tetragonal Ba2Fe2OS2F2 in I4/mmm was studied in DFT-r2SCAN, where its net magnetic moment μ equals 0.00 μB/atom. Within r2SCAN+rVV10, orthorhombic CsAgNpS3 in Cmcm is found to have a net magnetic moment μ of 0.50 μB/atom. Within r2SCAN+U, monoclinic NiP2O6 in C2/c is found to have a net magnetic moment μ of 0.00 μB/atom. Within DFT-r2SCAN, PtGaCrO6 in P42nm is found to have a net magnetic moment μ of 0.11 μB/atom. Within DFT-r2SCAN, tetragonal La2Co2O3Se2 in I4/mmm is found to have a net magnetic moment μ of 0.00 μB/atom. CaCr(PO4)2 in C2/m was studied in r2SCAN+U, where its net magnetic moment μ equals 0.17 μB/atom. elpasolite Cs2NaUCl6 was studied in r2SCAN+U, where its net magnetic moment μ equals 0.30 μB/atom. monoclinic SrCuF5 in C2/c was studied in DFT-r2SCAN, where its net magnetic moment μ equals 0.00 μB/atom. Within DFT-r2SCAN, orthorhombic Cr3C2 is found to have a net magnetic moment μ of 0.00 μB/atom. BaVS3 in Cmc21 was studied in DFT-r2SCAN, where its net magnetic moment μ equals 0.00 μB/atom. Within r2SCAN+U, monoclinic SnMo(PO4)2 in C2/m is found to have a net magnetic moment μ of 0.00 μB/atom. Within r2SCAN+U, monoclinic Ca3CoMnO6 in C2/c is found to have a net magnetic moment μ of 0.00 μB/atom.